compound; space group; case; theory; remark; distance between the Si-Si neighbours that the load stretches most (at 17.5% tensile strain) [Å]; distance between the Si-Si neighbours that the load stretches most (at 20% tensile strain) [Å]; distance between the Si-Si neighbours that the load stretches most (at 22.5% tensile strain) [Å]; distance between the Si-Si neighbours that the load stretches most (at 25% tensile strain) [Å]
tantalum disilicide (TaSi₂); #180; C40 structure, uniaxial tension along [0001], all other stress components relaxed; r2SCAN meta-GGA; past the first instability in r2SCAN; 2.883; 2.933; 2.983; 3.031